PBEsol on r2SCAN geometries run on extra Li atom in phosphosilicate glass with one P to eight Si, net charge +1, Fermi energy at midgap, cell average over ground-state sites (remark: not checked against measurements; the glass is a bond-switching model) finished: formation energy with μ_Li = E(bulk Li) = -1.93 eV, solution energy relative to a free Li atom = -3.61 eV
r2SCAN+rVV10 on r2SCAN geometries run on In_i in a-SiCN:H ([H] = 39 at.%), net charge +3, Fermi energy at midgap, cell average over ground-state sites (remark: not checked against measurements; the glass is a bond-switching model) finished: formation energy with μ_In = E(bulk In) = 6.43 eV, solution energy relative to a free In atom = 3.79 eV
optB86b-vdW on r2SCAN geometries run on MoSi2 in I4/mmm, Ge on Mo's site, rich limits set by the pure elements or spontaneous vacancies, ignoring other compounds (remark: not checked against measurements; may not be converged with the cell's size) finished: E_sol(Ge), Mo-rich, μ_Ge = E_bulk(Ge) = 5.44 eV, E_sol(Ge), Si-rich, μ_Ge = E_bulk(Ge) = 4.06 eV
r2SCAN on r2SCAN+rVV10 geometries run on non-crystalline SiOCN with 11 atom % H (represented by Si40O40N18C10H14), one N2 molecule, most stable location in one simulation box, center-to-nearest-atom distance in undisturbed glass: 2.8 Å, shortest contact: N···H 2.56 Å (remark: not checked against measurements; the glass is a bond-switching model; for the intact gas, which may also react with the glass) finished: solution energy (relative to the free gas, negative if bound) = -0.09 eV
rev-vdW-DF2 on r2SCAN+rVV10 geometries run on HfO2 with an amorphous structure, one N2 molecule, most stable location in one simulation box, center-to-nearest-atom distance in undisturbed glass: 1.87 Å, shortest contact: N···O 2.36 Å (remark: not checked against measurements; a learned potential made the glass; bonds of the glass change; for the intact gas, which may also react with the glass) finished: solution energy (relative to the free gas, negative if bound) = 1.25 eV
r2SCAN+rVV10 on r2SCAN geometries run on Cu atom inserted into amorphous Si2N2O, net charge +2, Fermi energy at midgap, cell average over ground-state sites (remark: not checked against measurements; a learned potential made the glass; the guest binds to a flaw of the glass in some cells; the glass settled further in some cells) finished: formation energy with μ_Cu = E(bulk Cu) = 3.97 eV, solution energy relative to a free Cu atom = -0.16 eV
r2SCAN meta-GGA run on niobium trialuminide (NbAl3) in I4/mmm, bound O–vacancy pair, with the vacancy on the Al site,, lowest-energy Al site, O coordinated by 4 Al and 1 Nb, vacancy formation energy included, O from H2O with H2 released, Al referenced to the pure element (remark: not checked against measurements) finished: solution energy without ZPE correction = 2.75 eV, E_sol (with ZPE) = 2.52 eV
optB86b-vdW on r2SCAN geometries run on scandium trialuminide (Al3Sc) in Pm-3m, tantalum atom occupying an aluminum lattice site, chemical potentials bounded by the elemental phases or spontaneous vacancy formation, competing compounds not considered (remark: not checked against measurements) finished: E_sol(Ta), Al-rich, μ_Ta = E_bulk(Ta) = 1.26 eV, E_sol(Ta), Sc-rich, μ_Ta = E_bulk(Ta) = 0.62 eV
PBEsol on rescaled r2SCAN geometries run on NiSi in Pnma, N trapped at a vacancy of Si, N next to 2 Si and 2 Ni, one Ni atom moved from its own site to a site of Si, including the vacancy's formation, N taken from NH3 with release of H2, removed Si referred to the pure element (remark: not checked against measurements) finished: solution energy without ZPE correction = 4.29 eV, E_sol incl. r2SCAN ZPE = 3.90 eV
rev-vdW-DF2 on r2SCAN+rVV10 geometries run on amorphous SiO2 of low density, one H2O molecule, at one cell's lowest site, centred 2.82 Å from the nearest atom of the undisturbed glass, closest contact H to O 2.32 Å (remark: not checked against measurements; the glass is a bond-switching model) finished: solution energy (relative to the free gas, negative if bound) = -0.40 eV
rev-vdW-DF2 on r2SCAN+rVV10 geometries run on organosilicate glass (SiCOH) with 25% of its bridges as Si-CH2-Si (Si32C16O48H32 model), one He atom, most stable location in one simulation box, center-to-nearest-atom distance in undisturbed glass: 2.79 Å, shortest contact: He···H 2.80 Å (remark: not checked against measurements; the glass is a bond-switching model) finished: solution energy (relative to the free gas, negative if bound) = -0.05 eV
PBEsol on r2SCAN geometries run on vanadium aluminum carbide (V2AlC) in P63/mmc, cobalt atom occupying a carbon lattice site (remark: not checked against measurements) finished: solution energy of Co relative to bulk Co and diamond = 4.44 eV
HSE06 on r2SCAN geometries run on Fe atom inserted into amorphous SiO2, net charge +2, Fermi energy at midgap, cell average over ground-state sites (remark: not checked against measurements; a learned potential made the glass) finished: solution energy relative to a free Fe atom = -1.36 eV
r2SCAN+rVV10 on r2SCAN geometries run on extra ruthenium atom in organosilicate glass (SiCOH) with one methyl group per three Si, net charge +1, Fermi energy at midgap, cell average over ground-state sites (remark: not checked against measurements; the glass is a bond-switching model) finished: formation energy with μ_Ru = E(bulk Ru) = 4.86 eV, solution energy relative to a free Ru atom = -1.81 eV
r2SCAN+rVV10 on r2SCAN geometries run on an extra Rh atom in amorphous Si3N4, charge +2, Fermi level at mid-gap, mean over cells' lowest sites (remark: not checked against measurements; a learned potential made the glass; the guest binds to a flaw of the glass in some cells) finished: formation energy with μ_Rh = E(bulk Rh) = 3.49 eV, solution energy relative to a free Rh atom = -2.29 eV
PBE0-D3(BJ) on r2SCAN+rVV10 geometries run on methyl-terminated OSG (SiCOH) with Me/Si ≈ 0.33 (Si30C10O55H30 cell), one H2 molecule, most stable location in one simulation box, center-to-nearest-atom distance in undisturbed glass: 3.01 Å, shortest contact: H···O 2.67 Å (remark: not checked against measurements; the glass is a bond-switching model) finished: solution energy (relative to the free gas, negative if bound) = -0.13 eV
PBE0-D3(BJ) on r2SCAN+rVV10 geometries run on amorphous C96H54 (a-C:H, [H] = 36 at.%), one CO2 molecule, most stable location in one simulation box, center-to-nearest-atom distance in undisturbed glass: 2.8 Å, shortest contact: O···H 2.45 Å (remark: not checked against measurements; the glass is a bond-switching model; for the intact gas, which may also react with the glass) finished: solution energy (relative to the free gas, negative if bound) = -0.42 eV
RPBE on r2SCAN geometries run on titanium disilicide (TiSi2) in Fddd, magnesium atom occupying a silicon lattice site, chemical potentials bounded by the elemental phases or spontaneous vacancy formation, competing compounds not considered (remark: not checked against measurements) finished: E_sol(Mg), Ti-rich, μ_Mg = E_bulk(Mg) = 0.77 eV, E_sol(Mg), Si-rich, μ_Mg = E_bulk(Mg) = 1.55 eV
PBEsol on r2SCAN geometries run on In atom inserted into amorphous Al3O3N, in the 0 charge state, mean over the most stable site of each cell (remark: not checked against measurements; a learned potential made the glass; charge or spin leaves the guest in some cells; this method may prefer other sites) finished: formation energy with μ_In = E(bulk In) = 2.90 eV, solution energy relative to a free In atom = 0.17 eV
RPBE on rescaled r2SCAN geometries run on ScAl in Pm-3m, F trapped at a vacancy of Sc, F next to 2 Al and 3 Sc, including the vacancy's formation, F taken from F2 gas, removed Sc referred to the pure element (remark: not checked against measurements) finished: solution energy without ZPE correction = -1.76 eV, E_sol incl. r2SCAN ZPE = -1.75 eV
PBEsol on rescaled r2SCAN geometries run on zirconium nitride (ZrN) in Fm-3m, bound C–vacancy pair, with the vacancy on the N site,, C uptake from CH4 with H2 evolution, at a site bordered by 6 Zr, counting the cost of creating the vacancy by moving one N to its elemental phase (remark: not checked against measurements) finished: solution energy without ZPE correction = 3.03 eV, E_sol incl. r2SCAN ZPE = 2.49 eV
r2SCAN+rVV10 run on hydrogenated a-Si containing 10 atomic percent hydrogen (represented by H12Si108), one CO molecule, most stable location in one simulation box, center-to-nearest-atom distance in undisturbed glass: 2.21 Å, shortest contact: C···H 2.39 Å (remark: not checked against measurements; a learned potential made the glass; for the intact gas, which may also react with the glass) finished: solution energy (relative to the free gas, negative if bound) = 0.05 eV, ΔZPE of dissolution = 0.04 eV
r2SCAN+rVV10 on r2SCAN geometries run on Zn_i in a-SiCN:H ([H] = 39 at.%), in the 0 charge state, mean over the most stable site of each cell (remark: not checked against measurements; the glass is a bond-switching model) finished: formation energy with μ_Zn = E(bulk Zn) = 0.67 eV, solution energy relative to a free Zn atom = -1.01 eV
r2SCAN meta-GGA run on copper dialuminide (CuAl2) in I4/mcm, lithium atom occupying an aluminum lattice site, chemical potentials bounded by the elemental phases or spontaneous vacancy formation, competing compounds not considered (remark: not checked against measurements) finished: E_sol(Li), Cu-rich, μ_Li = E_bulk(Li) = -0.20 eV, E_sol(Li), Al-rich, μ_Li = E_bulk(Li) = 0.04 eV
r2SCAN+rVV10 on rescaled r2SCAN geometries run on ruthenium aluminide (RuAl) in Pm-3m, bound S–vacancy pair, with the vacancy on the Al site,, S adjacent to 8 Ru and 6 Al, including the cost of creating the Al vacancy, relative to gas-phase S2 and pure aluminum (remark: not checked against measurements) finished: solution energy without ZPE correction = 0.59 eV, E_sol incl. r2SCAN ZPE = 0.60 eV
RPBE on rescaled r2SCAN geometries run on TiN in Fm-3m, interstitial B, most stable site, B taken from α-rhombohedral B (remark: not checked against measurements) finished: solution energy without ZPE correction = 4.70 eV
PBEsol on rescaled r2SCAN geometries run on divanadium nitride (V2N) in P-31m, hydrogen interstitial defect, preferred site, H chemical potential from H2(g) (remark: not checked against measurements) finished: solution energy without ZPE correction = -0.28 eV, E_sol incl. r2SCAN ZPE = -0.24 eV
rev-vdW-DF2 on r2SCAN+rVV10 geometries run on borophosphosilicate glass with three B and two P to 14 Si (modelled as Si28B6P4O75), one HF molecule, at one cell's lowest site, centred 2.12 Å from the nearest atom of the undisturbed glass, closest contact H to O 1.47 Å (remark: not checked against measurements; the glass is a bond-switching model; for the intact gas, which may also react with the glass) finished: solution energy (relative to the free gas, negative if bound) = -0.33 eV
r2SCAN+rVV10 on r2SCAN geometries run on extra lithium atom in organosilicate glass (SiCOH) with one methyl group per three Si, net charge +1, Fermi energy at midgap, cell average over ground-state sites (remark: not checked against measurements; the glass is a bond-switching model) finished: formation energy with μ_Li = E(bulk Li) = -1.56 eV, solution energy relative to a free Li atom = -3.18 eV
optB86b-vdW on r2SCAN geometries run on WSi2 in I4/mmm, Co on W's site (remark: not checked against measurements; may not be converged with the cell's size; the lone guest isn't fully relaxed) finished: solution energy of Co relative to bulk Co and bulk W = 1.48 eV
PBE0-D3(BJ) on r2SCAN+rVV10 geometries run on La2O3 with an amorphous structure, one H2O molecule, most stable location in one simulation box, center-to-nearest-atom distance in undisturbed glass: 2.45 Å, shortest contact: H···O 1.51 Å (remark: not checked against measurements; a learned potential made the glass; bonds of the glass change; for the intact gas, which may also react with the glass; the energy may include a settling of the glass) finished: solution energy (relative to the free gas, negative if bound) = -0.91 eV
rev-vdW-DF2 on r2SCAN+rVV10 geometries run on amorphous AlN, one H2 molecule, at one cell's lowest site, centred 1.98 Å from the nearest atom of the undisturbed glass, closest contact H to Al 1.95 Å (remark: not checked against measurements; a learned potential made the glass; for the intact gas, which may also react with the glass) finished: solution energy (relative to the free gas, negative if bound) = 0.69 eV